Calculated properties

NiPdGa (Cm); DFT (r2SCAN); formation energy: -0.42 eV/atom
Rb2NbO2F3 (Pnma, No. 62); DFT (r2SCAN); computed least direct gap: 3.63 eV
K2NpO4(O2) (C2/m, No. 12); DFT (r2SCAN); magnetisation: 0.068 T
Ca3GeSe4 (Pmm2, No. 25); r2SCAN+rVV10 shifted to the HSE06 gap; computed onset above band gap: 0.00 eV; onset of direct absorption at 10 per μm: 2.30 eV; direct absorption at 589 nm: 7.7 per μm; efficiency of an ideal solar cell 0.5 μm thick by direct absorption: 31.9 %
Mg6Au10Zn (P-31m, No. 162); DFT (r2SCAN); volume: 17.7 Å³/atom
Ba8Ag2Zn (C2/m, No. 12); DFT (r2SCAN); nearest neighbours (Ba–Ag): 3.39 Å; nearest neighbours (Ba–Zn): 3.52 Å
ScMg2CSb (P4/mmm, No. 123); DFT (r2SCAN); permittivity at 633 nm (ε1): 13; permittivity at 633 nm (ε2): 16
MnInCrSe3 (Cmcm, No. 63); DFT (r2SCAN); mean Bader charge (Mn): 1.01 e; mean Bader charge (In): 0.65 e; mean Bader charge (Cr): 1.21 e; mean Bader charge (Se): -0.96 e
Nb3SeI3Cl4 (P3m1); r2SCAN+rVV10; nearest neighbours (Nb–Cl): 2.44 Å; nearest neighbours (Nb–Se): 2.51 Å; nearest neighbours (Nb–I): 2.86 Å
C3H6LiO7P (P-1); r2SCAN+rVV10; hole mass (at 16° from [1−10]): 12 m_e; hole mass (at 20° from [110]): 27 m_e
orthorhombic Ca2Si (Pnma); r2SCAN+SOC; valence spin splitting: 0.00 meV; valence spin splitting coefficient α: 0.00 eV Å; conduction spin splitting: 0.00 meV; conduction spin splitting coefficient α: 0.00 eV Å
Y3MnS6 (Cmc21); DFT (r2SCAN); bulk over shear modulus: 2.88; longitudinal sound speed: 5.16 km/s; transverse sound speed: 2.51 km/s; mean sound speed: 2.82 km/s; Debye temperature: 296 K; minimum lattice thermal conductivity: 0.70 W/(m K)
Ti6Ta2Mo (P-3, No. 147); DFT (r2SCAN); plasma frequency: 2.22 eV; rms Fermi velocity: 1.79 ×10⁵ m/s; resistivity times mean free path: 20.4 ×10⁻¹⁶ Ω m²; lowest plasma frequency: 1.89 eV; highest plasma frequency: 2.76 eV; resistivity times mean free path along best axis: 15.0 ×10⁻¹⁶ Ω m²
Ba2MgRh4Sb3 (P-4m2, No. 115); DFT (r2SCAN); shear modulus: 28.6 GPa; Young's modulus: 77.6 GPa; Poisson ratio: 0.36; density: 7.85 g/cm³; hydrostatic bulk modulus: 89.6 GPa; universal anisotropy index: 0.61
tristrontium dibismuthide (Sr3Bi2) (I-42d, No. 122); r2SCAN+rVV10; formation energy: -1.10 eV/atom
CuP3O9 (Cc, No. 9); DFT (r2SCAN); elastic constant (C46): 3.8 GPa